Simulation summary

Q: What does revPBE give for the (11-20) surface of Zn2PI (R3m) (6.0 Å film)?
A: The electron affinity χ is 3.29 eV.

Q: What does HSE06@PBE give for the (010) surface of SnGeO4 (P21/c) (7.0 Å film)?
A: The electron affinity χ is 6.19 eV.

Q: What does DFT-PBEsol give for a (110)-oriented surface of hafnium(IV) silicate (F-43m, no. 216) (film 5.8 angstroms in thickness)?
A: The electron affinity χ is 4.38 eV.

Task: estimate the r²SCAN+rVV10 result for a 2D form of SnSSe (P63mc, no. 186) (number of layers: 1) (remark: doubtful).
Answer: electron affinity χ 5.40 eV

Q: What does DFT-PBE give for the (0001) surface of alpha-quartz SiO2 (P3221) (7.3 Å film)?
A: The electron affinity χ is 4.68 eV.
In experiments on SiO2 (amorphous), the electron affinity is 0.9 eV (298 K).

Task: estimate the PBEsol+D3(BJ) result for a (0001)-oriented surface of alpha-aluminium oxide (film 6.6 angstroms in thickness).
Answer: electron affinity χ 1.99 eV
In experiments on Al2O3 (amorphous), the electron affinity is 3 eV.

Task: estimate the DFT-PBE result for the (11-20) surface of MgZnO2 (P3m1) (4.9 Å film).
Answer: electron affinity χ 3.48 eV

Task: estimate the AM05 result for a (100)-oriented surface of In2GaSb3 (Imm2, no. 44) (film 9.0 angstroms in thickness).
Answer: electron affinity χ 3.64 eV